According to DFT-HSE06, hexagonal Pd3Mo (space group P63/mmc, hexagonal) has a bulk modulus of 229 GPa.
According to SevenNet-l3i5 (machine-learned potential), rhombohedral KB2TaO6 (space group R-3, rhombohedral) has a bulk modulus of 47 GPa.
According to EAM (force field), cubic AuMoTa2 (space group Fm-3m, cubic) has a bulk modulus of 194 GPa.
According to PET-OMAD-S (machine-learned potential), cubic Y3MgC (space group Pm-3m, cubic) has a bulk modulus of 67 GPa.
At the DFT-r2SCAN level, cubic SrBa2SeO6 (space group Fm-3m, cubic) shows a bulk modulus of 117 GPa.
At the DFT-r2SCAN level, monoclinic AgAuSb4 (space group P2/m, monoclinic) shows a bulk modulus of 68 GPa.
At the DFT-PBEsol level, tetragonal SnBaLi2O4 (space group I-42m, tetragonal) shows a bulk modulus of 74 GPa.
According to WC, cubic NbLuO4 (space group F-43m, cubic) has a bulk modulus of 72 GPa.
According to MACE-MPA-0 (machine-learned potential), Cs2TiTeO6 (space group Fm-3m) has a bulk modulus of 113 GPa.
According to DFT-PBEsol, monoclinic BiYO4 (space group P2/c, monoclinic) has a bulk modulus of 132 GPa.
According to PET-OMAD-S+D3(BJ) (machine-learned potential), monoclinic BiSb3Se6 (space group Cm, monoclinic) has a bulk modulus of 44 GPa.
At the DFT-PBEsol level, tetragonal Zr2HfY (space group P4/mmm, tetragonal) shows a bulk modulus of 81 GPa.
According to DFT (LDA), cubic Al2CoRh (space group Fm-3m, cubic) has a bulk modulus of 214 GPa.
At the BEEF-vdW level, rhombohedral AuScTe2 (space group R-3m, rhombohedral) shows a bulk modulus of 37 GPa.
According to GAM, hexagonal CdMg2BN3 (space group P63/mmc, hexagonal) has a bulk modulus of 89 GPa.
According to DFT-PBEsol, Au2AgZn (space group P4/mmm) has a bulk modulus of 144 GPa.